With ωB97M(2) with measured sublimation enthalpies and rev-vdW-DF2's formation energy of the solid, we obtain for the reaction Ti(CH3)Cl3(g) + 2 SiCl4(g) + 6 H2(g) → TiSi2(s) + CH4(g) + 11 HCl(g) (remark: the same calculation in ωB97M-V missed its lab check) a ΔH_298K for the reaction of 6.59 eV.
Calculations on the reaction HfCp2Me2 → Hf(C5H5)2Me* + Me* (HfCp2Me2 = bis(cyclopentadienyl)dimethylhafnium) at a full inhibitor layer of butylphosphonic acid (bound by BuPO3H2 → PC4H10O3* + ½ H2; 5.4 per nm²), less one molecule per cell, on bare tungsten(110) (1.48 nm² cell) with rev-vdW-DF2//r2SCAN+rVV10 (remark: not checked against measurements; from a constrained structure, not a true saddle; the inhibitors move aside, over an unknown barrier; the reference layer relaxed to a lower form) yield a ΔE‡ relative to the separated reactants of 5.76 eV and a change in transition-state energy on inhibition, inhibited minus uninhibited, most favourable site on each surface of 7.64 eV.
With transition-state theory on r2SCAN+rVV10, we obtain for the reaction Mo(NMe2)4 → Mo(NMe2)3* + NMe2* (Mo(NMe2)4 = tetrakis(dimethylamido)molybdenum) at a full inhibitor layer of butanethiol (bound by BuSH → C4H9S* + ½ H2; 5.9 per nm²), less one molecule per cell, on bare molybdenum(110) (1.54 nm² cell, gas at 10 Pa) (remark: not checked against measurements; from a constrained structure, not a true saddle; its electronic state is in doubt; with estimated vibrations) a log10 of the forward prefactor in s⁻¹ at 250 °C, with the adsorbed state as the initial state of 9.4 and a log k (base 10, k in s⁻¹) for the surface reaction from the adsorbed state at 250 °C of -48.8.
With RPBE, we obtain for a near-interface V_O at the 4H-SiC(11-20)/SiO<sub>2</sub> interface (0.0 Å into the amorphous SiO2 from interface 1, total charge 0, reaction: Si-Si + H2O → Si-OH + H-Si) (remark: one path at one site in one model; an end point may not be fully relaxed; may include a change elsewhere in the stack; not checked against measurements) a ΔE‡ (forward) of 1.22 eV, an activation energy of the reverse reaction of 1.39 eV and an energy of the final state relative to the initial state of -0.17 eV.
With DD-PBE0 on r2SCAN geometries, we obtain for an extra Zn atom in hydrogenated amorphous carbon (a-C:H) with 36% H (Fermi level at mid-gap) (remark: not checked against measurements; the glass is a bond-switching model; no lower charge was tried) a stable charge state q of 0.00 e.
Calculations on the reaction O-H* + MoO2Cl2 → O-MoO2Cl* + HCl at a full inhibitor layer of bis(dimethylamino)dimethylsilane (bound by SiMe2(NMe2)2 + H* → SiC4H12N* + C2H7N; 2.1 per nm²), less one molecule per cell, on a-SiO<sub>2</sub> slab with 4.1 surface OH per nm² (1.45 nm² cell, gas at 10 Pa) with transition-state theory on r2SCAN+rVV10 (remark: not checked against measurements; a higher saddle may lie on the way; an unconfirmed saddle; one patch of a glass that a learned potential made; the reference layer relaxed to a lower form; the slab has a lower form; with estimated vibrations) yield a k<sub>B</sub> T² d ln k/dT for the reaction from the adsorbed state at 400 °C of 0.76 eV, a log10 of the forward prefactor in s⁻¹ at 400 °C, with the adsorbed state as the initial state of 13.2, a log k (base 10, k in s⁻¹) for the surface reaction from the adsorbed state at 400 °C of 7.5, a base-10 logarithm of the reverse rate coefficient in s⁻¹ at 400 °C of 11.7 and a log10 of the reactive uptake coefficient at 400 °C of -5.2.
Calculations on interstitial W (W<sub>i</sub>) in monoclinic As<sub>2</sub>Se<sub>3</sub> in C2/m with G0W0 from r2SCAN + r2SCAN+rVV10 relaxation energies (remark: a lower state may be missing; spin-orbit coupling matters here, and is left out; less sure for a partly filled d or f shell; a charge may not be stable; an unsure finite-size correction; not converged with the cell's size; not checked against measurements) yield a (5+/4+) CTL above the VBM of -0.04 eV.
Calculations on SiH2N(C(CH3)(NCH3))(CH3) adsorbed on Cu(111) with optB88-vdW//rev-vdW-DF2 (remark: the same calculation in rev-vdW-DF2 missed its lab check) yield an E<sub>form</sub> using CH<sub>4</sub>, NH<sub>3</sub>, SiH<sub>4</sub> and H<sub>2</sub> gases as references of 2.82 eV.
Calculations on rutile-phase TiO<sub>2</sub> ((110) film clamped to the lattice of RhO2, space group Cmm2, the ideal rutile cell's axes a ≤ b) with r2SCAN+rVV10 (remark: this method missed its lab check; the cell is polar, so this may be a frozen ferroelectric's response; r2SCAN+rVV10 missed a lab check of how strain shifts anatase's soft mode; undoped rutile TiO2 comes out much too soft) yield a frequency of the soft mode polarized along a of 119 cm-1, a frequency of the b-polarised soft phonon of 119 cm-1, a frequency of the c-polarised soft phonon of 137 cm-1, a soft-mode dielectric strength normalised to the sum over all polar phonons (E ∥ a) of 0.67, a soft-mode fraction of the ionic dielectric tensor component ε<sub>ion</sub>,bb of 0.67 and a soft-mode fraction of the ionic dielectric tensor component ε<sub>ion</sub>,cc of 0.28.
With ωB97M-V//ωB97X-D3(BJ), we obtain for gaseous Ni(CH3N(CH2)CH2CH2N(CH3)CH3)Cl2 (remark: spin-contaminated) a ground-state spin multiplicity (2S+1) of 2.
With HSE06 ΔSCF on r2SCAN+rVV10 geometries, we obtain for a C atom (in CH3Zn; bonded to 3 H and Zn) of reacted ZnMe2 (split into CH3Zn (on O) and CH3 (on In)) on clean amorphous InGaZnO<sub>4</sub> surface (coverage 0.86 per nm²) (remark: its lab check passed, but had no case like this; one small patch, and a learned potential made the glass; other products may be lower) an E<sub>B</sub>(C 1s) (adsorbate-free surface E<sub>vac</sub> = 0, calibrated to one experimental line) of 288.80 eV.
Calculations on interstitial O in amorphous In-Ga-Zn oxide (In:Ga:Zn = 1:2:1) (at a site where it rests at charge 0 as a peroxide ion, with O bonded to Ga at 1.87 Å, Zn at 2.22 Å, and O bonded to Zn at 1.96 Å, In at 2.15 Å) with DD-PBE0 (remark: a learned potential made the glass; not checked against measurements, and a related check on crystals missed; a single hole may be bound too weakly; one site in one model) yield a (0/−) CTL below the CBM of 0.75 eV, a (−/2−) CTL below the CBM of 2.19 eV, a (0/−) CTL above the VBM of 3.13 eV and a (−/2−) CTL above the VBM of 1.69 eV.